First-principles data

TiTa2AsP6O24 [R3] was studied in r2SCANh, where its cell volume per atom equals 14 Å3/atom.
Within r2SCAN, Gd4O4Se5V3 [R-3m] is found to have a maximum atomic magnetic moment μ_max of 6.86 Bohr magnetons, a magnetization of 0.00 T and a magnetic energy difference ΔE = E_other − E_FM (lowest-energy other order) of -38 meV per magnetic atom.
Within r2SCAN, a H interstitial in C2ReSc [P6_3/mmc] is found to have a binding energy for single-H insertion of -1.42 eV, a partial atomic volume of a single added H atom of 3.7 Å^3 and a change in the cell's net magnetic moment due to a single hydrogen interstitial of 0.00 Bohr magnetons.
Within r2SCAN+rVV10, the (011) surface of Sr2BiO4 [Pbam] is found to have a specific surface energy of 0.8 J/m2.
Nb3Si2 [P4/mbm] was studied in r2SCAN, where its net spin moment equals 0.0 μB/atom.
Within r2SCAN+U+rVV10, HfTaMoO6 [P42nm] is found to have a theoretical minimum direct band gap of 2.76 eV and a theoretical band gap with SOC of 2.62 eV.
AlLiMg2O8V4 [C222] was studied in r2SCAN+U, where its cell volume per atom equals 9 Å3/atom.
Within r2SCAN+rVV10, Lu6PtI10 [P-1] is found to have a net spin moment of 0.0 μB/atom.
Ba3GeO [Imma] was studied in r2SCAN+rVV10, where its density equals 5.46 g/cm^3, its ΔE vs. competing phases equals -30 meV per atom and its cohesive energy E_c equals 4.28 eV/atom.
Within r2SCAN, Ba2BiNaSe [P6_3/mmc] is found to have an electronic contribution to the dielectric constant from r2SCAN of 7.39.
Within r2SCAN, F2SeSr2(01-13) [P-3m1] is found to have a specific surface energy of 0.5 J/m2.
RhRuScTe2Zr [R3m] was studied in r2SCAN, where its E_f equals -1.0 eV/atom.
NiSi3(11-3) [P2_1/m] (NSP calculation) was studied in r2SCAN+rVV10, where its work function φ equals 4.8 eV.
Within r2SCAN, BNi6Si2 [P-62m] is found to have a shear modulus G of 87 GPa and an E of 232 GPa.
Within r2SCAN+rVV10, BaO3 [P-42_1m] is found to have a cell volume per atom of 14 Å3/atom.
Within r2SCAN, Mg15S16Zn [I-43m] is found to have a DOS effective mass of electrons m_de of 0.28 m_e, a hole density-of-states effective mass of 6.52 m_e, a minimum interband spacing to the next-higher band over near-edge electron states of 0.20 eV, a m*_e along the lightest axis of 0.28 m_e, a heaviest principal electron mass of 0.28 m_e and an absolute CBM offset between spin channels of 0.00 eV.